Computed values

| crystal | symmetry | system | theory | remark | result |
|---|---|---|---|---|---|
| TaNb2N3 | P-6m2 | - | DFT-PBE | - | lattice parameter along the a axis 2.957 Å; c 8.665 Å |
| hexagonal GaTe | P6_3/mmc, hexagonal | 2D form, 1L nanosheet | PBE+D4 | - | E_vac − E_CBM 3.79 eV |
| ordered Sn0.2Si0.6Ge0.2C | C222_1, orthorhombic | - | DFT-r2SCAN | - | enthalpy of mixing ΔH_mix from the I-4m2 end members SnSi4C5 and SnGe4C5 4.241 meV/atom |
| TaMoS3Se | P3m1 | neutral Mo-on-Ta antisite, 24-atom cell, from the pure elements | DFT-r2SCAN | doubtful: it includes the strain energy of another functional's geometry | defect formation energy 0.50 eV |
| α-TiCl3 | R-3, rhombohedral | 2D form, 2L | PBE+D3(BJ) | - | energy of cleavage 0.24 J m⁻² |
| smithsonite (ZnCO3) | R-3c, rhombohedral | neutral Zn vacancy (VZn), calculated in a cell of 40 atoms | HSEsol | - | calculated largest Eg near the Fermi energy 5.289 eV; calculated HOMO-LUMO energy gap ΔEHL 0.000 eV; net μ_spin per cell 1.994 μB; maximum site-projected spin moment 0.134 μB |
| Ti2Ni2GeSi | Pmn21 | (100) surface, 5.5 Å film | optB88-vdW | - | density of states within about 0.2 eV of the Fermi energy 1.241 states/eV per atom |
| ordered In0.4Ga0.4Al0.2Sb | R3m, rhombohedral | (11-20) face, 9.0 Å thick | DFT-PBEsol | doubtful: it includes the strain energy of another functional's geometry | surface formation energy 0.47 J m⁻² |
| BaSc4Si3 | P4/mmm | neutral Si interstitial, 32-atom cell | r²SCAN+SOC | - | density of states within about 0.4 eV of the Fermi energy 0.549 states/eV per atom |
| ordered Zr0.25Ti0.75Si2 | Amm2, orthorhombic | neutral Zr on the Ti site (ZrTi) (site 1 of 2), relative to the pure elements, supercell of 36 atoms | revPBE | doubtful: it includes the strain energy of another functional's geometry | defect formation energy -0.12 eV |
| C15 SrPt2 | - | substitutional Zr on the Sr site (ZrSr), 1 of 8 replaced | revTPSS | - | density of states within about 0.4 eV of the Fermi energy 0.596 states/eV per atom |
| Sc2O3 | R-3c | (0001) surface, 9.6 Å film | DFT-HSE06 | - | E_vac − E_CBM 3.22 eV |
| wurtzite Si0.5Ge0.5 | P6_3mc, hexagonal | (11-20) face, H-terminated 9.9 Å slab | HSE06@PBE | - | E_vac − E_CBM 3.03 eV |
| Sn3ZnO4 | Pmm2, orthorhombic | 2D form, 2L | DFT (LDA) | - | electron effective mass 0.77 m_0 |
| Cd2ZnO3 | P-3m1, trigonal | - | PBEsol+D3(BJ) | - | calculated energy band gap 0.00 eV |
| TaSi4C5 | P3m1, trigonal | - | DFT-r2SCAN | doubtful: the average over energy may be far from the value at the Fermi level itself, and can even change the other way | density of states within about 0.4 eV of the Fermi energy 0.164 states/eV per atom |